Simulation summary

According to r2SCAN molecular dynamics, one impact of a neutral 25 eV Ar atom on SiO₂ α-quartz (0001) surface with 9.7 geminal SiOH per square nanometre after addition of 2.8 HF per square nanometre (normal incidence, aimed 0.1 Å from the highest Si atom, on a line passing 1.57 Å from H 1.6 Å above the top and 1.78 Å from O 1.6 Å above the top, slab at 0 K, depth measured below the host's highest atom, negative above it) (remark: one trajectory, not a mean) has a distance from the impinging particle to its closest neighbor after 1.2 fs of simulation time of 3.23 Å, a distance from the impinging particle to its closest neighbor after 7.1 fs of simulation time of 2.69 Å, a distance from the impinging particle to its closest neighbor after 13 fs of simulation time of 2.22 Å, a distance from the impinging particle to its closest neighbor after 19 fs of simulation time of 1.95 Å, a distance from the impinging particle to its closest neighbor after 25.2 fs of simulation time of 2.04 Å and a distance from the impinging particle to its closest neighbor after 31.6 fs of simulation time of 1.95 Å.
According to r2SCAN molecular dynamics, one impact of a neutral 25 eV Ar atom on monoclinic HfO₂(-111) hydroxylated with 2.3 nm⁻² terminal OH and 2.3 nm⁻² bridging OH (θi = 0°, b = 0.89 Å from O at −1.8 Å and 1.97 Å from O at −1.3 Å relative to the top, T_slab = 0 K, depth positive below the host's top atom and negative above) (remark: one trajectory, not a mean) has a distance from the impinging particle to its closest neighbor after 37.8 fs of simulation time of 1.87 Å, a distance from the impinging particle to its closest neighbor after 52.5 fs of simulation time of 2.06 Å, a distance from the impinging particle to its closest neighbor after 94.5 fs of simulation time of 2.56 Å, a distance from the impinging particle to its closest neighbor after 111 fs of simulation time of 2.39 Å, a distance from the impinging particle to its closest neighbor after 127.5 fs of simulation time of 2.78 Å and a distance from the impinging particle to its closest neighbor after 160.5 fs of simulation time of 3.78 Å.
According to r2SCAN molecular dynamics, one impact of a neutral 25 eV Ar atom on reconstructed clean β-Si₃N₄(0001) (normal incidence, aimed at a point 0.1 Å from the middle of the widest gap between the top atoms, trajectory passing 0.24 Å from N 1.7 Å below the top and 1.54 Å from Si 1.9 Å below the top, slab at 0 K, depth measured down from the host's highest atom, negative above it) (remark: one trajectory, not a mean) has a distance from the impinging particle to its closest neighbor after 1.2 fs of simulation time of 3.39 Å, a distance from the impinging particle to its closest neighbor after 7.1 fs of simulation time of 2.74 Å, a distance from the impinging particle to its closest neighbor after 13.1 fs of simulation time of 2.13 Å, a distance from the impinging particle to its closest neighbor after 20 fs of simulation time of 1.74 Å, a distance from the impinging particle to its closest neighbor after 21.6 fs of simulation time of 1.75 Å and a distance from the impinging particle to its closest neighbor after 34.4 fs of simulation time of 1.90 Å.